We ran LAK on r2SCAN geometries on an O atom (bonded to 3 In and 1 Ga at 1.84 to 2.40 Å) in amorphous In-Ga-Zn-O (In:Ga:Zn = 2:2:1) (defect-free, quenched sample 3) (remark: such values missed their lab check; a learned potential made the glass) and found that its quadrupole coupling C_Q of ¹⁷O is 0.88 MHz.
When an O atom (bonded to 3 In and 1 Zn; to 4 In and 1 Zn without the defect; 3.42 Å from the defect) at interstitial H (charge -1; as a hydroxyl; nearest metals Zn at 2.4 Å, Zn at 2.5 Å, In at 2.7 Å, In at 2.8 Å and Ga at 3.2 Å) in melt-quenched amorphous InGaZnO4 (quench rate 270 K/ps) is calculated with r2SCAN (remark: such values missed their lab check; a learned potential made the glass; metals trap two of the electrons, and in HSE06 such forms are almost never as stable as charge +1), the quadrupole coupling C_Q of ¹⁷O is 4.28 MHz and the field-gradient asymmetry η is 0.09.
We ran r2SCAN on an O atom (neighbours In at 2.04 Å (which has 5 O), In at 2.07 Å (4 O), In at 2.25 Å (4 O); 3.54 Å from the defect) at an O vacancy (charge 0; the missing O was bonded to 2 In and 1 Ga; nearest metals In at 1.8 Å, In at 2.3 Å, Ga at 2.6 Å, Ga at 3.0 Å and Ga at 3.3 Å) in amorphous In-Ga-Zn oxide (In:Ga:Zn = 3:2:1) (remark: such values missed their lab check; a learned potential made the glass; it may ionize in a larger cell) and found that its quadrupole coupling C_Q of ¹⁷O is 5.84 MHz and its field-gradient asymmetry η is 0.54.
When an O atom (bonded to 2 In and 1 Ga; 2.70 Å from the defect) at interstitial H (charge -1; as a hydroxyl; nearest metals Ga at 2.5 Å, Ga at 2.6 Å, Ga at 2.6 Å, Ga at 2.6 Å and In at 2.6 Å) in amorphous In-Ga-Zn oxide (In:Ga:Zn = 1:2:1) is calculated with LAK on r2SCAN geometries (remark: such values missed their lab check; a learned potential made the glass; metals trap two of the electrons, and in HSE06 such forms are almost never as stable as charge +1), the quadrupole coupling C_Q of ¹⁷O is 3.78 MHz.
We ran HSE06 on r2SCAN geometries on an O atom (bonded to 2 In and 3 Zn; 2.65 Å from the defect) at interstitial H (charge +1; as a hydroxyl; nearest metals Zn at 2.5 Å, In at 2.6 Å, Zn at 2.6 Å, Zn at 2.6 Å and Zn at 2.6 Å) in amorphous indium zinc oxide with an atomic In:Zn ratio of 1:3 (remark: such values missed their lab check; a learned potential made the glass) and found that its quadrupole coupling C_Q of ¹⁷O is -2.04 MHz.
When an O atom (bonded to 2 In and 2 Zn; 3.85 Å from the defect) at an O vacancy holding one H (charge -1; as H on metal; the missing O was bonded to 1 In and 2 Zn; nearest metals Zn at 1.8 Å, Zn at 2.0 Å, In at 2.2 Å, In at 3.2 Å and Zn at 3.3 Å) in amorphous In-Zn oxide (In:Zn = 1:2) is calculated with LAK on r2SCAN geometries (remark: such values missed their lab check; a learned potential made the glass; it may ionize in a larger cell; metals trap two of the electrons, and in HSE06 such forms are almost never as stable as charge +1), the quadrupole coupling C_Q of ¹⁷O is -2.80 MHz.
We ran HSE06 on r2SCAN geometries on an O atom (bonded to 2 In and 2 Zn; 2.89 Å from the defect) at interstitial H (charge -1; as H on metal; nearest metals Zn at 1.6 Å, In at 2.1 Å, Zn at 2.6 Å, Zn at 2.7 Å and Zn at 3.1 Å) in amorphous In-Ga-Zn-O (In:Ga:Zn = 3:1:2) (remark: such values missed their lab check; a learned potential made the glass; usually not the lowest form at this charge; the sign means little, as η is near 1) and found that its quadrupole coupling C_Q of ¹⁷O is 4.01 MHz.
When an O atom (bonded to 1 In and 3 Zn; 3.41 Å from the defect) at an O vacancy holding one H (charge +1; as H on metal; the missing O was bonded to 2 Ga and 2 Zn; nearest metals Ga at 1.9 Å, Zn at 2.1 Å, Zn at 2.5 Å, Ga at 3.0 Å and Zn at 3.1 Å) in amorphous In-Ga-Zn-O (In:Ga:Zn = 1:3:6) is calculated with LAK on r2SCAN geometries (remark: such values missed their lab check; a learned potential made the glass; the sign means little, as η is near 1), the quadrupole coupling C_Q of ¹⁷O is 2.47 MHz.
We ran LAK on r2SCAN geometries on an O atom (bonded to 3 Ga; 3.28 Å from the defect) at interstitial H (charge +1; as a hydroxyl; nearest metals Ga at 2.5 Å, Ga at 2.7 Å, Ga at 2.8 Å, Ga at 2.8 Å and Ga at 2.8 Å) in Ga2O3 (amorphous) (remark: such values missed their lab check; a learned potential made the glass) and found that its quadrupole coupling C_Q of ¹⁷O is 4.99 MHz.
When an O atom (bonded to 1 Ga and 2 Zn at 1.85 to 2.03 Å) in amorphous In-Ga-Zn-O (In:Ga:Zn = 1:1:2) (defect-free, quenched sample 2) is calculated with HSE06 on r2SCAN geometries (remark: such values missed their lab check; a learned potential made the glass), the quadrupole coupling C_Q of ¹⁷O is -3.56 MHz.
We ran LAK on r2SCAN geometries on an O atom (bonded to 4 In; 3.93 Å from the defect) at interstitial H (charge +1; as a hydroxyl; nearest metals In at 2.5 Å, In at 2.7 Å, Ga at 2.7 Å, In at 2.8 Å and In at 2.9 Å) in amorphous In-Ga-Zn oxide (In:Ga:Zn = 10:1:1) (remark: such values missed their lab check; a learned potential made the glass; includes a lasting rearrangement of the glass) and found that its quadrupole coupling C_Q of ¹⁷O is 1.53 MHz.
We ran LAK on r2SCAN geometries on an O atom (bonded to 3 In and 1 Zn at 1.99 to 2.28 Å) (the lower in coupling of 2 such) in amorphous In-Ga-Zn-O (In:Ga:Zn = 5:1:3) (defect-free, quenched sample 3) (remark: such values missed their lab check; a learned potential made the glass) and found that its quadrupole coupling C_Q of ¹⁷O is -2.70 MHz.
We ran r2SCAN with semicore states on an O atom (bonded to 2 In and 1 Ga at 1.86 to 2.14 Å) in amorphous In-Ga-Zn-O (In:Ga:Zn = 2:1:1) (defect-free, quenched sample 1) (remark: such values missed their lab check; a learned potential made the glass) and found that its quadrupole coupling C_Q of ¹⁷O is 5.80 MHz.
We ran LAK on r2SCAN geometries on an O atom (bonded to 4 In; 3.58 Å from the defect) at an O vacancy (charge +2; the missing O was bonded to 4 In; nearest metals In at 2.0 Å, In at 2.4 Å, In at 2.5 Å, In at 2.7 Å and In at 3.2 Å) in amorphous In2O3 (remark: such values missed their lab check; a learned potential made the glass; includes a lasting rearrangement of the glass; the sign means little, as η is near 1) and found that its quadrupole coupling C_Q of ¹⁷O is -2.34 MHz.
When an O atom (bonded to 4 In; 2.97 Å from the defect) at an O vacancy (charge 0; the missing O was bonded to 1 In and 2 Ga; nearest metals Ga at 2.0 Å, In at 2.0 Å, Ga at 2.7 Å, Ga at 3.2 Å and In at 3.5 Å) in amorphous In-Ga oxide (In:Ga = 3:1) is calculated with LAK on r2SCAN geometries (remark: such values missed their lab check; a learned potential made the glass), the quadrupole coupling C_Q of ¹⁷O is 3.06 MHz.
When an O atom (bonded to 2 Ga and 1 Zn at 1.82 to 2.04 Å) in amorphous In-Ga-Zn-O (In:Ga:Zn = 1:3:2) (defect-free, quenched sample 2) is calculated with r2SCAN (remark: such values missed their lab check; a learned potential made the glass), the quadrupole coupling C_Q of ¹⁷O is 5.96 MHz and the field-gradient asymmetry η is 0.43.
When an O atom (bonded to 3 In and 1 Zn at 2.06 to 2.32 Å) in amorphous In-Ga-Zn oxide (In:Ga:Zn = 5:1:6) (defect-free, quenched sample 4) is calculated with r2SCAN with semicore states (remark: such values missed their lab check; a learned potential made the glass), the quadrupole coupling C_Q of ¹⁷O is -3.12 MHz.
When an O atom (of a hydroxyl; neighbours Zn at 2.00 Å (which has 4 O), In at 2.14 Å (5 O), In at 2.15 Å (5 O); H at 0.980 Å; 0.98 Å from the defect) at an O vacancy holding two H (charge +2; as one H on metal and a hydroxyl; the missing O was bonded to 1 In and 3 Zn; nearest metals Zn at 1.7 Å, Zn at 2.2 Å, Zn at 2.2 Å, In at 2.5 Å and Zn at 3.0 Å) in amorphous In-Ga-Zn-O (In:Ga:Zn = 2:1:3) is calculated with LAK on r2SCAN geometries (remark: such values missed their lab check; a learned potential made the glass), the quadrupole coupling C_Q of ¹⁷O is -5.89 MHz and the field-gradient asymmetry η is 0.11.